r²SCAN+rVV10 gives orthorhombic MgYTe2 (Amm2, orthorhombic) a sizes of spin moments (with spin-orbit coupling, Y) of 0.17 μB.

r²SCAN gives trigonal PtBaAsO6 (P312, trigonal) a sizes of spin moments (with spin-orbit coupling, Pt) of 0.28 μB and a net spin moment (with spin-orbit coupling) of 0.93 μB per formula unit.

r²SCAN+rVV10 gives triclinic Np2RbCl6 (P-1, triclinic) a sizes of spin moments (with spin-orbit coupling, Np) of 3.82 μB.

r²SCAN predicts that MnPd4Au7 (P-1) has a sizes of spin moments (with spin-orbit coupling, Mn) of 4.31 μB.

r²SCAN gives Hf3CoSi3 (C2/m) a sizes of spin moments (with spin-orbit coupling, Co) of 0.79 μB.

r²SCAN+rVV10 predicts that orthorhombic URa3Se7 (Imm2, orthorhombic) has a sizes of spin moments (with spin-orbit coupling, U) of 1.86 μB.

r²SCAN+rVV10 gives Na3TlPu2Se6 (C2/m) a sizes of spin moments (with spin-orbit coupling, Pu) of 4.04 μB.

r²SCAN gives cubic AlPtFeHf (F-43m, cubic) a sizes of spin moments (with spin-orbit coupling, Fe) of 1.93 μB.

r²SCAN gives tetragonal RuGaBiO6 (P4_2nm, tetragonal) a sizes of spin moments (with spin-orbit coupling, Ru) of 1.14 μB.

r²SCAN predicts that tetragonal FeMnHf2 (P4/mmm, tetragonal) has a sizes of spin moments (with spin-orbit coupling, Hf) of 0.47 μB, a sizes of spin moments (with spin-orbit coupling, Mn) of 3.17 μB, a sizes of spin moments (with spin-orbit coupling, Fe) of 2.10 μB and a net spin moment (with spin-orbit coupling) of 3.37 μB per formula unit.

r²SCAN gives hexagonal Fe2Gd2I (P6_3/mmc, hexagonal) a sizes of spin moments (with spin-orbit coupling, Gd) of 7.34 μB, a sizes of spin moments (with spin-orbit coupling, Fe) of 2.34 μB and a net spin moment (with spin-orbit coupling) of 11.62 μB per formula unit.

r²SCAN+rVV10 gives monoclinic IrMnSe4 (P2/m, monoclinic) a sizes of spin moments (with spin-orbit coupling, Mn) of 3.34 μB.